First-principles data

ωB97M(2) with measured sublimation enthalpies and rev-vdW-DF2's formation energy of the solid predicts that the reaction Pt(CH3)2(cod)(g) + SiH3N(CH3)2(g) → PtSi(s) + CH3NCH2(g) + 5 C2H2(g) + 6 H2(g) (cod: 1,5-cyclooctadiene) (remark: the same calculation in ωB97M-V missed its lab check) has a ΔH(298 K) of reaction of 10.97 eV. ωB97M-V with measured sublimation enthalpies and rev-vdW-DF2's formation energy of the solid gives the reaction Co(CH2CHCH2)(CO)3(g) + 2 SiH4(g) → CoSi2(s) + CH3CHCH2(g) + 3 CO(g) + 7/2 H2(g) (remark: this method missed its lab check) a ΔH(298 K) of reaction of -2.15 eV. ωB97M-V with measured sublimation enthalpies predicts that the reaction Mo(PhMe)2(g) + 28/3 O3(g) → Mo(s) + 14 CO2(g) + 8 H2(g) (remark: this method missed its lab check) has a ΔH(298 K) of reaction of -76.21 eV. CCSD(T) with measured sublimation enthalpies and rev-vdW-DF2's formation energy of the solid predicts that 2 Ni(CO)4 (g) + 3 SiH2I2 (g) → Ni2Si (s) + 2 SiHI3 (g) + 8 CO (g) + 2 H2 (g) has a ΔH(298 K) of reaction of 1.80 eV.